Simulation summary

Al0.75Sc0.25N (wurtzite), Lu content 12.5% of cation sites, stress-free, one quasi-random Al30Sc12Lu6N48 cell, uniform polarization reversal through the layered hexagonal structure by r2SCAN+rVV10 (remark: this method missed its lab check; real films switch at far lower fields) → ideal coercive field from the steepest point of the switching energy profile, forward 13.6 MV/cm, homogeneous-switching coercive field from the path's steepest slope, backward 13.2 MV/cm
wurtzite Al0.75Sc0.25N with Ga on 8.33% of the cation sites, (0001) film at 0% biaxial strain, one quasi-random Al32Sc12Ga4N48 cell, uniform polarization reversal through the layered hexagonal structure by DFT (PBEsol) (remark: the same calculation in r2SCAN+rVV10 missed its lab check; real films switch at far lower fields) → ideal coercive field from the steepest point of the switching energy profile, forward 24.8 MV/cm, homogeneous-switching coercive field from the path's steepest slope, backward 24.4 MV/cm
Ga-doped polar orthorhombic Hf0.5Zr0.5O2 (Pca2₁) with Ga on 6.25% of cation sites and charge-compensating vacancies on 1.56% of O sites, (001) film at -3% biaxial strain, one quasi-random Hf15Zr15Ga2O63 cell, uniform polarization reversal with the polar and spacer layers swapping roles by r2SCAN meta-GGA (remark: the same calculation in r2SCAN+rVV10 missed its lab check; real films switch at far lower fields) → ideal coercive field from the steepest point of the switching energy profile, forward 9.4 MV/cm, homogeneous-switching coercive field from the path's steepest slope, backward 7.4 MV/cm
cation-codoped polar orthorhombic Hf0.5Zr0.5O2 containing Sc (6.25% of cation sites) and Ta (6.25% of cation sites), stress-free, one quasi-random Hf14Zr14Sc2Ta2O64 cell, uniform polarization reversal with oxygen crossing the cation planes, through Pbcm by r2SCAN+rVV10 (remark: this method missed its lab check; real films switch at far lower fields) → ideal coercive field from the steepest point of the switching energy profile, forward 15.7 MV/cm, homogeneous-switching coercive field from the path's steepest slope, backward 15.7 MV/cm
Mg-doped polar orthorhombic ZrO2 (Pca2₁) with Mg on 3.12% of cation sites and charge-compensating vacancies on 1.56% of O sites, (111) film at -1% biaxial strain, one quasi-random Zr31MgO63 cell, uniform polarization reversal with the polar and spacer layers swapping roles by DFT (PBEsol) (remark: the same calculation in r2SCAN+rVV10 missed its lab check; real films switch at far lower fields) → ideal coercive field from the steepest point of the switching energy profile, forward 8.5 MV/cm, homogeneous-switching coercive field from the path's steepest slope, backward 5.9 MV/cm
Ca-doped polar orthorhombic (Pca2_1) Hf0.5Zr0.5O2 with Ca on 3.12% of cation sites, compensating vacancies on 1.56% and uncompensated vacancies on 1.56% of the O sites, stress-free, one quasi-random Zr16Hf15CaO62 cell, uniform polarization reversal with oxygen crossing the cation planes, through Pbcm by r2SCAN meta-GGA (remark: the same calculation in r2SCAN+rVV10 missed its lab check; real films switch at far lower fields) → ideal coercive field from the steepest point of the switching energy profile, forward 17.8 MV/cm, homogeneous-switching coercive field from the path's steepest slope, backward 17.0 MV/cm
Ca-doped polar orthorhombic ZrO2 (Pca2₁) with Ca on 3.12% of cation sites and charge-compensating vacancies on 1.56% of O sites, (111) film at -2% biaxial strain, one quasi-random Zr31CaO63 cell, uniform polarization reversal with oxygen crossing the cation planes, through Pbcm by DFT (PBEsol) (remark: the same calculation in r2SCAN+rVV10 missed its lab check; real films switch at far lower fields) → ideal coercive field from the steepest point of the switching energy profile, forward 14.1 MV/cm, homogeneous-switching coercive field from the path's steepest slope, backward 15.4 MV/cm
cation-codoped polar orthorhombic Hf0.5Zr0.5O2 containing Y (12.5% of cation sites) and Nb (12.5% of cation sites), stress-free, one quasi-random Hf12Zr12Y4Nb4O64 cell, uniform polarization reversal with the polar and spacer layers swapping roles by r2SCAN meta-GGA (remark: the same calculation in r2SCAN+rVV10 missed its lab check; another path to the same state is lower; real films switch at far lower fields) → ideal coercive field from the steepest point of the switching energy profile, forward 8.4 MV/cm, homogeneous-switching coercive field from the path's steepest slope, backward 9.7 MV/cm